DFT results

compound, symmetry, method, E_f [eV per atom]
Rb₁₀Ca₂O₇, C2, r2SCAN meta-GGA, -1.42